| crystal | space group | system | functional | remark | result |
|---|---|---|---|---|---|
| Ti2Mo2N3 | I4/mmm | - | HSEsol | - | N(E) within ~0.2 eV of E_F 0.290 states/eV per atom |
| Cs2La2SSe3 | P3m1 | under biaxial strain of +0.75% in the (0001) plane | HSE | - | computed energy gap 3.06 eV |
| InNbO4 | I41/a | - | GGA-PBEsol | - | E_form -2.24 eV atom⁻¹ |
| MgGe2O5 | Cmcm | - | rigid-ion Morse (force field) | - | Hill shear modulus 87.59 GPa; VRH-averaged elastic modulus E 226.4 GPa; isotropic Poisson ratio (VRH) 0.292; polycrystalline P-wave velocity 7.874 km s⁻¹; shear sound speed (polycrystalline) 4.266 km s⁻¹; Debye temperature (elastic) 641.9 K |
| BaPbSe2 | P63/mmc | - | SG4 | - | E_form -1.23 eV atom⁻¹ |
| VMoN2 | Amm2 | - | PET-OMat-S (machine-learned potential) | - | incompressibility 351 GPa |
| TiTa | P4/mmm | - | HSE | doubtful: it includes the strain energy of another functional's geometry | E_form 0.20 eV atom⁻¹ |
| YNi2Ge | P63/mmc | - | HSE | - | N(E) within ~0.2 eV of E_F 0.479 states/eV per atom |